First-principles data

When CoFe (R-3m) is calculated with DFT-LDA, the density of states within about 0.2 eV of the Fermi level is 1.508 states/eV per atom, the mean Fermi velocity is 3.517 10⁵ m/s and the largest spin moment on one atom is 0.000 μB. Measurements on CoFe (Pm-3m) find an ordered moment of 2.9 μB (for Fe, ordered alloy, neutron diffraction and magnetometer).
When cubic Si4GeC3 (P-43m) (+2% uniaxial strain along [111]) is calculated with r2SCAN meta-GGA (remark: doubtful), the density of states within about 0.2 eV of the Fermi level is 0.082 states/eV per atom.
We ran DFT (PBEsol) on cubic PtNiSi (platinum nickel silicide) (F-43m) (at 5 GPa) and found that its density of states within about 0.2 eV of the Fermi level is 0.578 states/eV per atom and its mean Fermi velocity is 6.930 10⁵ m/s.
We ran DFT-LDA on a two-dimensional crystal of V3GeSe8 (+4.8% biaxial strain in its plane) and found that its density of states within about 0.2 eV of the Fermi level is 0.671 states/eV per atom, its spin polarisation near the Fermi level is 17.58 % and its largest spin moment on one atom is 0.603 μB.
When perovskite-type GdRh3B (-2.4% uniaxial strain along [001]) is calculated with DFT (PBE), the density of states within about 0.2 eV of the Fermi level is 0.676 states/eV per atom, the spin polarisation near the Fermi level is 0.83 % and the largest spin moment on one atom is 7.040 μB.
When orthorhombic intermetallic WMo (Ama2) is calculated with DFT (PBE), the density of states within about 0.2 eV of the Fermi level is 0.489 states/eV per atom.
When rhombohedral Zn2Sn2C3 (zinc tin carbide) (R3m) (on the lattice of Cd2Sn2C3) is calculated with DFT (PBEsol), the density of states within about 0.2 eV of the Fermi level is 0.167 states/eV per atom.
We ran DFT-LDA on face-centered cubic Ir and found that its density of states within about 0.2 eV of the Fermi level is 0.860 states/eV per atom, its mean Fermi velocity is 8.377 10⁵ m/s, its shear modulus (Hill average) is 243.4 GPa, its Young's modulus (Hill average) is 608.7 GPa, its elastic constant C11 is 649.1 GPa and its elastic constant C12 is 285.4 GPa. As measured, it has a shear modulus of 214 GPa, a Young's modulus of 528 GPa (fcc), a C11 of 580 GPa (single crystal, 300 K) and a C12 of 242 GPa (fcc, 298 K).